Calculated properties

SnTe₂Zn (R3̄m, No. 166) by PBEsol → mean density of states in a window of roughly ±0.2 eV centred on E_F 0.323 states/eV per atom, mean carrier speed at the Fermi energy 7.919 10⁵ m/s